{"formula": "zinc-blende Si0.5Ge0.5", "case": "S_{Si}, chemically ordered alloy, total spin moment of 0 μ_B in the +2 charge state and 1 μ_B in the +1 charge state", "xc": "DFT-r2SCAN", "remark": "such values missed their lab check", "PL FWHM (0 K, electron capture, initial charge +2) [eV]": 0.07, "spectral width of the emission at T = 0 K (h⁺ capture, initial q = +1) [eV]": 0.07}
{"formula": "reaction HBr* + O* → OH* + Br* on Si-terminated hexagonal MoSi2(10-11)", "xc": "harmonic transition-state theory on optB88-vdW//rev-vdW-DF2", "remark": "the same calculation in rev-vdW-DF2 missed its lab check on barriers; the surface itself rearranges", "log₁₀(k_−1/s⁻¹), reverse step, per site with θ = 1 for each reacting adsorbate, T = 300 °C": 1.8}
{"formula": "Ta(SiH3)F4⁻(g) → TaF4(g) + SiH3⁻(g)", "xc": "ωB97M-V//ωB97X-D3(BJ)", "remark": "not checked against measurements", "reaction energy for dissociation at 0 K [eV]": 2.42}
{"formula": "interstitial O in a stack of amorphous SiO2 between TaN(001) electrodes with 4.0 more O per nm²", "case": "3.3 Å inside the electrode from interface 1, 8.0×10¹³ per cm²", "xc": "LAK", "remark": "one site in one model", "qB(O), the net Bader charge [e]": -1.32}